Simulation summary

r²SCAN+U run on V7Mg3Si5O20(001) slab (#12) finished: surface energy σ = 1.87 J m-2
r²SCAN run on MoNbBa2O6 (#221) finished: largest local moment = 1.25 μ_B, volume magnetization μ_0M = 0.02 T, unsigned degree of spin polarisation at E_F = 26 %
PBEsol run on Fe2NbLiP2 (#51) finished: volume = 12.5 Å³/atom
r²SCAN run on Ru2VSi (Fm-3m) finished: enthalpy of formation = -0.64 eV/atom
r²SCAN+U+rVV10 run on VSnF4 (#15) (remark: the magnetic order is undecided) finished: largest local moment = 2.26 μ_B, volume magnetization μ_0M = 0.43 T, magnetic energy difference ΔE = E_other − E_FM (lowest-energy other order) = 0.0 meV per magnetic atom
r²SCAN run on NbTiAgO5 (#2) finished: volume = 13.4 Å³/atom
r²SCAN+U run on NiCu3O5 (#2) finished: enthalpy of formation = -0.77 eV/atom
r²SCAN run on GaCu2Ge (#11) finished: total magnetic moment per atom = 0.00 Bohr magnetons per atom
r²SCAN+rVV10 run on Bi2WO7 (P-1) finished: volume = 14.0 Å³/atom
r²SCAN+rVV10 run on Sb2SiS5 (#15) finished: D_calc = 3.45 g/cm^3, formation energy with respect to competing phases = 30 meV atom⁻¹, energy of cohesion = 3.68 eV/atom
r²SCAN run on PdCu2GeO5 (#10) finished: volume = 11.9 Å³/atom
PBEsol+DMFT at 600 K with a fixed double counting, paramagnetic run on Cu3Co2La (#191), double counting: fixed, bands: pbesol, kelvin: 600 finished: PM-state E_gap (DMFT) = 0.0 eV, DMFT quasiparticle mass enhancement m*/m_b = 2.31, Sommerfeld constant per formula unit calculated within DMFT = 68.7 mJ/(mol K²), largest long-time local moment (z component, paramagnetic DMFT) = 0.80 μ_B, largest equal-time local moment along one axis in DMFT = 1.56 μ_B
r²SCAN+U+rVV10 run on FeSnO4B (#62) finished: volume = 12.3 Å³/atom
r²SCAN+U+rVV10 run on V(AsO4)F (Pna21) finished: enthalpy of formation = -1.97 eV/atom
r²SCAN run on Pt9Si (#63) finished: D_calc = 19.25 g/cm^3, formation energy with respect to competing phases = 17 meV atom⁻¹, energy of cohesion = 5.80 eV/atom, D(E_F) = 1.12 per eV per atom
r²SCAN run on NbTa2LaN6 (#12) finished: volume = 14.9 Å³/atom